First-principles data

With r2SCAN+rVV10, we obtain for TlSmGeS$_{4}$ [P2$_{1}$/m, no. 11] an electron density-of-states effective mass of 0.92 m₀, a conduction-band effective DOS at 300 K of 2.2e+19 per cm³, an energy of the next conduction band above the lowest one of 0.39 eV, an effective mass (holes) of 1.1 m₀, a density of states effective mass of holes of 1.7 m₀ and a valence-band effective DOS at 300 K of 5.6e+19 per cm³.
With r²SCAN, we obtain for Rb$_{3}$LiCr$_{2}$O$_{8}$ [P$\bar{3}$m1, no. 164] an ab-plane effective electron mass of 12 m₀ and an electron effective mass m$_{e}$* along the c direction of 6.8 m₀.
Calculations on V$_{3}$Ru$_{4}$Zn [Pmmm, no. 47] with r²SCAN yield a log-log slope of magnetic moment versus volume of 20.0 and a bulk modulus −V(∂P/∂V) of 247 GPa.
Calculations on RuHCl$_{6}$ [C2/m, no. 12] with r2SCAN+rVV10 yield a mean atomic spin moment of ruthenium including its induced spin density of 3 μ_B.
With r2SCAN+rVV10 shifted to the HSE06 gap, we obtain for RbI$_{2}$ [I4/mmm, no. 139] a direct contribution to the absorption coefficient at 589 nm of 0.00 per μm and a theoretical maximum power conversion efficiency of a 0.5 μm thick solar cell from direct absorption of 19.4 %.
With r2SCAN+rVV10, we obtain for SrSbS2F [P4/nmm] a ∂E$_{g}$/∂p of -33.9 meV/GPa, a calculated change in band gap per unit volumetric strain of 1.85 eV, a calculated direct band gap deformation potential ∂E$_{g}$,dir/∂ln V of 1.85 eV and a bulk modulus −V(∂P/∂V) of 54.6 GPa.
Calculations on Ta$_{4}$MnCo [I422, no. 97] with r²SCAN yield a Mn–Co nearest-neighbor distance of 2.48 angstrom and a Ta–Mn nearest-neighbor distance of 2.63 angstrom.
Calculations on VP$_{2}$ [I4/mcm, no. 140] with r2SCAN + SOC yield an orbital moment μ$_{L}$ of V for spins parallel to the c axis of -0.011 μ_B and an orbital magnetic moment of vanadium with spins along the a axis of -0.011 μ_B.
Calculations on ZrPtCuZn [F$\bar{4}$3m, no. 216] with r²SCAN yield a mean atoms-in-molecules (AIM) charge on Zr of 1.73 e, a mean atoms-in-molecules (AIM) charge on Pt of -1.59 e, a mean atoms-in-molecules (AIM) charge on Cu of -0.36 e and a mean atoms-in-molecules (AIM) charge on Zn of 0.23 e.
With r²SCAN, we obtain for Sc$_{2}$O$_{2}$Se [P$\bar{3}$m1, no. 164] a 3d orbital population per Sc atom (occupied states) of 1.3, a Sc 3d-band center vs. VBM (occupied states) of -4.15 eV, a 2p orbital population per O atom (occupied states) of 5.0, an O 2p-band center vs. VBM (occupied states) of -4.53 eV, a 4p orbital population per Se atom (occupied states) of 4.8 and a Se 4p-band center vs. VBM (occupied states) of -2.55 eV.
Calculations on C$_{12}$H$_{20}$CuN$_{12}$Na$_{2}$O$_{18}$ [P$\bar{1}$, no. 2] with r2SCAN+rVV10 yield a V$_{zz}$ at the Na nucleus of 0.36 ×10²¹ V/m², an asymmetry parameter of the electric field gradient at Na of 0.30, a Na NQCC (absolute value) of 0.899 MHz, a maximum sodium nuclear quadrupole resonance (NQR) frequency of 0.456 MHz, a V$_{zz}$ at the Cu nucleus of -4.47 ×10²¹ V/m² and an asymmetry parameter of the electric field gradient at Cu of 0.96.
Calculations on BaAg$_{2}$Se$_{2}$ [P$\bar{3}$m1, no. 164] with r2SCAN+rVV10 yield a ∂E$_{g}$/∂p of 28.6 meV/GPa, a calculated change in band gap per unit volumetric strain of -1.50 eV, a calculated direct band gap deformation potential ∂E$_{g}$,dir/∂ln V of -1.50 eV and a bulk modulus −V(∂P/∂V) of 52.6 GPa.
With r²SCAN, we obtain for Mg$_{2}$HfIn$_{3}$ [Cmmm, no. 65] a mean atoms-in-molecules (AIM) charge on Mg of 1.49 e, a mean atoms-in-molecules (AIM) charge on Hf of 0.66 e and a mean atoms-in-molecules (AIM) charge on In of -1.21 e.
With r2SCAN+rVV10, we obtain for Ba$_{2}$SnTe$_{4}$ [P2$_{1}$/c, no. 14] a 5p orbital population per Ba atom (occupied states) of 6.0, a Ba 5p-band center vs. VBM (occupied states) of -13.35 eV, a 5s orbital population per Sn atom (occupied states) of 1.4, a Sn 5s-band center vs. VBM (occupied states) of -7.87 eV, a 5p orbital population per Sn atom (occupied states) of 2.3 and a 5s orbital population per Te atom (occupied states) of 1.8.
With r²SCAN, we obtain for KSrScSi$_{2}$O$_{7}$ [P2$_{1}$/c, no. 14] an avg. Bader vol. (K) of 18.3 Å3, an avg. Bader vol. (Sr) of 16.7 Å3, an avg. Bader vol. (Sc) of 8.5 Å3, an avg. Bader vol. (Si) of 2.8 Å3 and an avg. Bader vol. (O) of 15.5 Å3.
Calculations on RhIn5 [I4/mcm] with r²SCAN yield an electronic DOS at the Fermi energy of 0.39 per eV per atom.
With r2SCAN+U, we obtain for MgSnVCl$_{6}$ [P$\bar{3}$1c, no. 163] an energy above the convex hull of 32 meV atom⁻¹, a crystallographic density D$_{x}$ of 3.05 g/cm^3 and a formation energy with SOC of -1.599 eV atom⁻¹.
Calculations on YPtZnAl2 [I4mm] with r²SCAN yield an absorptive part of the interband relative permittivity at 0.5 eV of 48, an absorptive part of the interband relative permittivity at 0.75 eV of 57, an absorptive part of the interband relative permittivity at 1 eV of 35, an absorptive part of the interband relative permittivity at 1.25 eV of 29, an absorptive part of the interband relative permittivity at 1.5 eV of 19 and an absorptive part of the interband relative permittivity at 2 eV of 13.
Calculations on Eu$_{2}$NbVO$_{6}$ [P2$_{1}$/c, no. 14] with r2SCAN+U yield an energy above the convex hull of 0.0 meV atom⁻¹ and a crystallographic density D$_{x}$ of 7.29 g/cm^3.
Calculations on ErYNCl3 [C2/m] with r2SCAN+rVV10 yield an electron effective mass along [010] of 0.97 m₀, an electron effective mass at 12° from the a axis of 1.4 m₀ and an effective electron mass at 12° to the ab-plane normal of 4.7 m₀.
Calculations on HfTiN$_{2}$ [P6$_{3}$/mmc, no. 194] with r²SCAN yield an optical absorption per unit volume of a small spherical particle in water between 400 and 700 nm of 22 μm²/μm³ and an optical absorption per unit volume of a small spherical particle in water between 700 and 1350 nm of 2.3 μm²/μm³.
With r²SCAN, we obtain for Y$_{2}$Ni$_{2}$Ga$_{3}$ [C2/m, no. 12] an elastic modulus c$_{44}$ of 71.3 GPa, an elastic modulus c$_{55}$ of 52.5 GPa, an elastic modulus c$_{66}$ of 39.0 GPa, an elastic modulus c$_{15}$ of 1.5 GPa, an elastic modulus c$_{25}$ of -12.9 GPa and an elastic modulus c$_{35}$ of 22.3 GPa.
With r2SCAN+rVV10, we obtain for AgCuSb$_{2}$Se$_{4}$ [C2, no. 5] a perceptual lightness L* of 74, an a* value of -1, a colour coordinate b* of 1 and a CIELAB chroma C* of 1.
With r²SCAN, we obtain for Au$_{4}$Sb [I4/m, no. 87] an elastic shear modulus of 7.9 GPa, a Young's modulus of 23.2 GPa, a negative ratio of transverse to axial strain of 0.47, a crystallographic density D$_{x}$ of 15.9 g/cm^3, a bulk modulus −V(∂P/∂V) of 122 GPa and a universal anisotropic index of 0.64.
Calculations on ScGaAl [P$\bar{6}$m2, no. 187] with r²SCAN yield an E$_{f}$ of -0.58 eV atom⁻¹.
With r2SCAN shifted to the HSE06 gap, we obtain for SrFeOSe [Cmc21] a n$_{a}$(589 nm) of 2.42, a refractive index for 589 nm light polarised parallel to the b-axis of 2.19 and a refractive index for 589 nm light polarised parallel to the c-axis of 2.25.
With r2SCAN+rVV10, we obtain for La$_{3}$InSe$_{2}$ [Immm, no. 71] a hyperbolic window width of 0.00 eV and a ⟨ε$_{2}$^inter⟩ (800–2500 nm) of 22.
Calculations on Y$_{3}$Mg$_{2}$Ru [Cmmm, no. 65] with r²SCAN yield an avg. Bader vol. (Y) of 19.6 Å3, an avg. Bader vol. (Mg) of 25.7 Å3 and an avg. Bader vol. (Ru) of 38.9 Å3.
Calculations on Cu$_{3}$(TeO$_{3}$)$_{2}$Cl$_{2}$ [C2/m, no. 12] with r2SCAN+U+rVV10 yield a net magnetic moment μ of 0.00 μB/atom.
With r²SCAN, we obtain for Ni12Cu2Si7 [P-6] an absorptive part of the interband relative permittivity at 0.5 eV of 39, an absorptive part of the interband relative permittivity at 0.75 eV of 34, an absorptive part of the interband relative permittivity at 1 eV of 26, an absorptive part of the interband relative permittivity at 1.25 eV of 24, an absorptive part of the interband relative permittivity at 1.5 eV of 23 and an absorptive part of the interband relative permittivity at 2 eV of 17.
Calculations on V$_{3}$Ru$_{4}$Ge [Pmmm, no. 47] with r²SCAN yield a Ru–Ge nearest-neighbor distance of 2.57 angstrom and a V–Ru nearest-neighbor distance of 2.57 angstrom.
Calculations on ZnSn$_{3}$Sb$_{4}$ [R3m, no. 160] with r2SCAN+rVV10 yield a plasma frequency ω$_{p}$ of 1.34 eV, a root-mean-square Fermi velocity of 3.79 ×10⁵ m/s, an electrical resistivity times electron MFP of 108 ×10⁻¹⁶ Ω m², a minimum plasma frequency of 0.68 eV, a maximum plasma frequency of 1.57 eV and a resistivity scaling figure of merit ρλ for the best axis of 79.5 ×10⁻¹⁶ Ω m².